DFT results

Within PBEsol, a (010) film of Mg2BN2Br (about 10 Å thick, with P for the outermost B) is found to have an electron affinity of 3.03 eV.
Nb4Co5Ni3 (No. 6) was studied in PBEsol, where its mean distance from Co to its 6 nearest neighbours equals 2.356 Å and its mean distance from Ni to its 6 nearest neighbours equals 2.355 Å.